Computed values

At the RPBE//rev-vdW-DF2 level, the reaction N2H4* → 2 NH2* on Mo(321) precovered with 2.7 CH2CHCH2 per nm² (1.11 nm² cell) (remark: the layer rearranges into a higher form than its reference, and a lower one may exist) shows an activation barrier relative to the adsorbed reactant of 0.10 eV.

According to HSE06, a La–Ti defect pair (La_Zr–Ti_Zr) in monoclinic ZrO2 [P21/c] (charge 0, spin 1/2, about C1 symmetry, nucleus: Zr with 7 O at 2.01 to 2.35 Å, 2.16 Å from the atom with the most spin) (remark: a lower, rearranged state exists) has a CQ(⁹¹Zr) of -24.6 MHz, a quadrupolar asymmetry parameter ηQ of 0.36, a ∫(ρ↑ − ρ↓) dV over the atom's Voronoi cell of -0.005 electrons, a spin-up minus spin-down s occupation in the atom's PAW sphere of -0.001 electrons and a d-orbital spin population in the atom's PAW sphere of -0.004 electrons.

According to HSE06 on r2SCAN geometries, V-substituted 4H-SiC (P63mc, 2.78% of Si atoms replaced, dopant density 1.3×10²¹ cm⁻³) (periodic array of neutral dopants, site beside 4 C (quasi-cubic), at the undoped r2SCAN lattice, site symmetry m, no spin-orbit coupling) (remark: not checked against measurements; another form is close in energy, and other methods may prefer it) has a magnetic moment per dopant atom of 1 μ_B, a site-projected magnetic moment of V of 1.00 μ_B and a magnetic moment on the atoms neighboring V of -0.09 μ_B.

According to r²SCAN, Os diffusing by the vacancy mechanism in Ni3Si [Pm-3m] (on Ni's site, paired with a vacancy of Ni) (remark: this method missed its lab check) has an Ea for diffusion at constant cv of 1.29 eV.

At the HSE06-D3(BJ)//r2SCAN+rVV10 level, the reaction O-H* + SiH3(NiPr2) → O-SiH3* + HNiPr2 (first ligand exchange) on dried amorphous SiO2, with strained, exposed Si and 1.4 free OH per nm² (1.45 nm² cell) (remark: one patch of a glass that a learned potential made) shows a computed gap between the highest occupied and lowest unoccupied levels of the unreacted thin slab (surface states included) of 6.89 eV, a vacuum-aligned highest occupied eigenvalue of the initial slab of -8.95 eV, an E_LUMO of the slab vs. vacuum (before the step) of -2.05 eV, a computed gap between the highest occupied and lowest unoccupied levels of the thin slab at the transition state (surface states included) of 5.44 eV, a computed thin-slab band gap with surface states for the product surface after any gaseous product has desorbed of 6.86 eV and an E_HOMO − E_vac of the slab after the reaction step with any gaseous product removed of -8.82 eV.

According to DD-RSH-CAM, interstitial K in zinc-blende BP [F-43m] (remark: this charge state isn't settled) has a shortest K–B bond length, q = +1 of 2.32 Å and a shortest K–P bond length, q = -1 of 2.45 Å.

According to HSE06, Tc on Ga's site in beta-Ga2O3 [C2/m] (charge +1, spin 3/2, on the Ga site with 6 O at a mean 2.00 Å, about Cs symmetry, nucleus: Ga with 6 O at 1.91 to 2.13 Å, 3.14 Å from the atom with the most spin, mean of 2 alike) (remark: the isotropic part lacks core polarization) has an A_iso(⁶⁹Ga) of 24.0 MHz and a Ga-69 dipolar hyperfine constant A_dip (A∥ = A_iso + 2A_dip) of 1.06 MHz.

According to r²SCAN, CrSi2 [P6222] (C40 structure, in tension along [10-10], other stresses relaxed) has a dilatation at 15% applied strain in tension of 9.2 %, a dilatation at 16.2% applied strain in tension of 9.9 % and a dilatation at 17.5% applied strain in tension of 10.5 %.